Computed values

When MnFeNi6 in P4/mmm, no. 123 is calculated with r²SCAN, the site moments (Mn) is 3.56 μB and the site moments (Fe) is 3.16 μB.
When MnNiPtIn in F-43m is calculated with r²SCAN, the site moments (Mn) is 4.03 μB, the site moments (Ni) is 0.49 μB and the site moments (Pt) is 0.19 μB.
We ran r2SCAN+U on KLi2CeI6 in R3, no. 146 and found that its site moments (Ce) is 1.03 μB.
We ran r2SCAN+rVV10 on CsPb2NpCl8 in P-1, no. 2 and found that its site moments (Np) is 3.67 μB.
We ran r²SCAN on Ba3YIr2O9 in P-3m1, no. 164 and found that its site moments (Ir) is 0.65 μB.
When Sr4AgAu in P4/mmm, no. 123 is calculated with r²SCAN, the site moments (Ag) is -0.04 μB and the site moments (Au) is 0.07 μB.
When NaV2O4 in C2/c, no. 15 is calculated with r2SCAN+U, the site moments (V) is 1.17 μB.
When Sc2TaCo9 in R-3m is calculated with r²SCAN, the site moments (Sc) is -0.37 μB and the site moments (Ta) is -0.46 μB.